| Crystal | System | Method | Remark | Result |
|---|---|---|---|---|
| cyclo[CH2CH2CH2CH2CH2CH] adsorbed on Al-terminated Al3Ti(110) | - | rev-vdW-DF2 | - | Bader charge on the adsorbate (net) -0.73 e; ΔΦ upon adsorption (1 adsorbate per 1.4 nm²) -0.04 eV; largest harmonic frequency of the adsorbed species 2952 cm^-1 |
| CH2CHCHC adsorbed on Si-terminated hexagonal MoSi2(10-11) | - | rev-vdW-DF2 | - | Bader charge on the adsorbate (net) -2.24 e; ΔΦ upon adsorption (1 adsorbate per 1.07 nm²) -0.54 eV; largest harmonic frequency of the adsorbed species 3058 cm^-1 |
| Mo(NtBu)2(NMe2)2 adsorbed on amorphous SiO2 with 4.1 F per nm² | molecular adsorption, coverage 0.69 nm⁻² | r2SCAN+rVV10 | one small patch, and a learned potential made the glass; the surface is metastable, as it has a lower form | Bader charge on the adsorbate (net, positive for electron loss) 0.12 e; E_vac(after adsorption) − E_vac(before adsorption) -1.28 eV |
| clean RuAl(110) with adsorbed HBr | molecular adsorption, coverage 1.00 nm⁻² | r2SCAN+rVV10 | at best metastable, as a reacted form is lower in r2SCAN+rVV10 | Bader charge on the adsorbate (net, positive for electron loss) 0.04 e; adsorbate-induced work function change -0.50 eV |
| HNEtMe adsorbed on bare W(110) | molecular adsorption, coverage 0.88 nm⁻² | r2SCAN+rVV10 | - | Bader charge on the adsorbate (net, positive for electron loss) 0.01 e; adsorbate-induced work function change -1.09 eV |
| CHCCHCHCHC adsorbed on Rh(211) | - | rev-vdW-DF2 | - | Bader charge on the adsorbate (net) -0.71 e; ΔΦ upon adsorption (1 adsorbate per 1.07 nm²) -0.59 eV; largest harmonic frequency of the adsorbed species 3038 cm^-1 |
| CH2C adsorbate on Al-terminated γ-TiAl (110) | - | rev-vdW-DF2 | - | Bader charge on the adsorbate (net) -2.10 e; ΔΦ upon adsorption (1 adsorbate per 1.37 nm²) -0.01 eV; largest harmonic frequency of the adsorbed species 2996 cm^-1 |
| HfCl4(ads) on surface-fluorinated monoclinic-phase HfO2(-111) with 18.3 F per 100 Å² | molecular adsorption, coverage 0.76 nm⁻² | r2SCAN+rVV10 | partly dissociated, with a bond stretched by over 18%; the surface is metastable, as it has a lower form; a bond of the surface opens | Bader charge on the adsorbate (net, positive for electron loss) 0.12 e; E_vac(after adsorption) − E_vac(before adsorption) 0.34 eV |
| NF3 adsorbed on hydroxylated α-Al2O3(0001), with 15.3 bridging OH per nm² | coverage 0.73 per nm², intact | r2SCAN+rVV10 | - | Bader charge on the adsorbate (net, positive for electron loss) -0.01 e; E_vac(after adsorption) − E_vac(before adsorption) 0.06 eV |
| MeSH adsorbed on bare Si(100), with buckled dimers (p(2×2)) | coverage 0.85 per nm², intact | r2SCAN+rVV10 | at best metastable, as a reacted form is lower in r2SCAN+rVV10 | Bader charge on the adsorbate (net, positive for electron loss) -0.02 e; E_vac(after adsorption) − E_vac(before adsorption) -0.67 eV |
| HCOO adsorbed on the Ir(111) surface precovered with 13.6 × 10^14 F atoms/cm² | lateral cell area: 1.03 nm² | rev-vdW-DF2 | - | Bader charge on the adsorbate (net) -0.22 e; change in work function due to adsorption -0.71 eV; largest harmonic frequency of the adsorbed species 3032 cm^-1 |
| adsorbed SiF2 on β-Si3N4(0001) with surface densities of 6.0 nm⁻² NH2 and 6.0 nm⁻² NH | molecular adsorption, coverage 0.67 nm⁻² | r2SCAN+rVV10 | at best metastable, as a reacted form is lower in r2SCAN+rVV10 | Bader charge on the adsorbate (net, positive for electron loss) -0.04 e; E_vac(after adsorption) − E_vac(before adsorption) 1.05 eV |
| Zr(MeCp)2Me(OMe) adsorbed on bare Cu(111) | molecular adsorption, coverage 0.67 nm⁻² | r2SCAN+rVV10 | - | Bader charge on the adsorbate (net, positive for electron loss) 0.05 e; adsorbate-induced work function change -1.06 eV |
| Ni(CH3CH(CH3)NC(CH2)NCH(CH3)CH3)(iPr-amd) adsorbed on Si-terminated NiSi2(111) | iPr-amd: N,N'-diisopropylacetamidinate | rev-vdW-DF2 | - | Bader charge on the adsorbate (net) -2.06 e; ΔΦ upon adsorption (1 adsorbate per 1.54 nm²) -1.37 eV; largest harmonic frequency of the adsorbed species 3101 cm^-1 |
| SiBr2N(CH3)2 adsorbed on Sc/Si-terminated ScSi(010) (axes c < a < b) | - | rev-vdW-DF2 | some starts fell apart, so it may be short-lived | Bader charge on the adsorbate (net) -0.89 e; ΔΦ upon adsorption (1 adsorbate per 1.16 nm²) 0.33 eV; largest harmonic frequency of the adsorbed species 3023 cm^-1 |
| Ti(HN(CH3)2)N adsorbed on N/Ti-terminated TiN(100) | - | rev-vdW-DF2 | - | Bader charge on the adsorbate (net) -0.02 e; ΔΦ upon adsorption (1 adsorbate per 1.07 nm²) -0.64 eV; largest harmonic frequency of the adsorbed species 3293 cm^-1 |
| H2 adsorbed on Ru(0001) precovered with 2.0 tmm per nm² | 1.02 nm² cell, tmm: trimethylenemethane | rev-vdW-DF2 | - | Bader charge on the adsorbate (net) -0.10 e; change in work function due to adsorption -0.11 eV; largest harmonic frequency of the adsorbed species 2049 cm^-1 |
| TMGa on the bare In0.5Ga0.5As(110) surface | molecular adsorption, coverage 0.69 nm⁻² | r2SCAN+rVV10 | the alloy is an ordered stand-in; at best metastable, as a reacted form is lower in r2SCAN+rVV10 | Bader charge on the adsorbate (net, positive for electron loss) -0.08 e; E_vac(after adsorption) − E_vac(before adsorption) -0.01 eV |
| CH3C(CH2)N adsorbed on Mo(110) | - | rev-vdW-DF2 | - | Bader charge on the adsorbate (net) -1.20 e; ΔΦ upon adsorption (1 adsorbate per 1.12 nm²) -0.49 eV; largest harmonic frequency of the adsorbed species 3021 cm^-1 |
| thiophene adsorbed on bare C54-TiSi2(001) | molecular adsorption, coverage 0.64 nm⁻² | r2SCAN+rVV10 | the thin slab distorts; the surface is metastable, as it has a lower form | Bader charge on the adsorbate (net, positive for electron loss) -1.50 e; adsorbate-induced work function change -0.18 eV |
| SiH(NMe2)3 adsorbed on hydroxylated hexagonal La2O3(0001), with 10.0 OH per nm² | molecular adsorption, coverage 0.83 nm⁻² | r2SCAN+rVV10 | one of several forms of this termination; the surface is metastable, as it has a lower form | Bader charge on the adsorbate (net, positive for electron loss) 0.05 e; E_vac(after adsorption) − E_vac(before adsorption) 0.53 eV |
| MoCl5 adsorbate on a substrate-free MoS2 monolayer | molecular adsorption, coverage 0.72 nm⁻² | r2SCAN+rVV10 | - | Bader charge on the adsorbate (net, positive for electron loss) -0.06 e; E_vac(after adsorption) − E_vac(before adsorption) 0.01 eV; modulus of the adsorbate's Hirshfeld-projected spin magnetic moment 1.02 Bohr magnetons |
| AlCl3 adsorbed on zinc-blende ZnS(110), with one H2S for each top Zn, a third of them split into SH and H | coverage 0.82 per nm², intact | r2SCAN+rVV10 | - | Bader charge on the adsorbate (net, positive for electron loss) -0.02 e; E_vac(after adsorption) − E_vac(before adsorption) 0.84 eV |
| SiI adsorbed on Si/Ti-terminated Ti5Si3(0001) | - | rev-vdW-DF2 | the program warned about an electronic state | Bader charge on the adsorbate (net) -0.71 e; ΔΦ upon adsorption (1 adsorbate per 1.44 nm²) -0.01 eV; largest harmonic frequency of the adsorbed species 389 cm^-1 |
| Co(CH3N(CH3)CH2CHN(CH3)CH3)Cl2 on the Si termination of CoSi2(111) | - | rev-vdW-DF2 | a bond is so stretched that an adsorbate may be little more than its pieces; some starts fell apart, so it may be short-lived | Bader charge on the adsorbate (net) -1.55 e; ΔΦ upon adsorption (1 adsorbate per 1.49 nm²) -1.28 eV; largest harmonic frequency of the adsorbed species 3056 cm^-1 |
| adsorbed CCCC on Al-terminated θ-CuAl2(001) | - | rev-vdW-DF2 | - | Bader charge on the adsorbate (net) -3.53 e; ΔΦ upon adsorption (1 adsorbate per 1.46 nm²) 0.31 eV; largest harmonic frequency of the adsorbed species 1768 cm^-1 |
| MgCp2 adsorbed on fluorinated wurtzite ZnO(10-10), with 11.9 F per nm² | molecular adsorption, coverage 0.75 nm⁻² | r2SCAN+rVV10 | partly dissociated, with a bond stretched by over 18%; the gap nearly closes, so it's sensitive to the cell and method; the surface is metastable, as it has a lower form; a bond of the surface opens | Bader charge on the adsorbate (net, positive for electron loss) 0.39 e; E_vac(after adsorption) − E_vac(before adsorption) -0.65 eV |
| O2/bixbyite-Y2O3(111) (clean surface) | molecular adsorption, coverage 0.52 nm⁻² | r2SCAN+rVV10 | - | Bader charge on the adsorbate (net, positive for electron loss) -0.18 e; E_vac(after adsorption) − E_vac(before adsorption) 0.02 eV; modulus of the adsorbate's Hirshfeld-projected spin magnetic moment 1.78 Bohr magnetons |
| hydroxylated monoclinic ZrO2(-111) (4.5 bridging OH per nm²) with adsorbed WF6 | molecular adsorption, coverage 0.75 nm⁻² | r2SCAN+rVV10 | a bond of the surface opens | Bader charge on the adsorbate (net, positive for electron loss) -0.54 e; E_vac(after adsorption) − E_vac(before adsorption) 0.91 eV |
| AlEt3 adsorbed on bare β-Ga2O3(010) | molecular adsorption, coverage 0.73 nm⁻² | r2SCAN+rVV10 | partly dissociated, with a bond stretched by over 18%; the surface is metastable, as it has a lower form; at best metastable, as a reacted form is lower in r2SCAN+rVV10 | Bader charge on the adsorbate (net, positive for electron loss) 0.44 e; E_vac(after adsorption) − E_vac(before adsorption) -0.81 eV |
| Mo(C6H6)2/β-Mo2N(001) adsorption system, bare surface | molecular adsorption, coverage 0.69 nm⁻² | r2SCAN+rVV10 | partly dissociated, with a bond stretched by over 18%; the surface is metastable, as it has a lower form | Bader charge on the adsorbate (net, positive for electron loss) -1.50 e; adsorbate-induced work function change -0.58 eV |
| CH2NH2 on Si-terminated MnP-type RhSi(011), axes b < a < c | - | rev-vdW-DF2 | - | Bader charge on the adsorbate (net) -0.49 e; ΔΦ upon adsorption (1 adsorbate per 1.58 nm²) -0.45 eV; largest harmonic frequency of the adsorbed species 3422 cm^-1 |